| compound | symmetry | theory | remark | highest zone-center phonon [cm-1] |
|---|---|---|---|---|
| NaCuSi | P63/mmc | DFT (PBEsol) | without LO-TO splitting | 352 |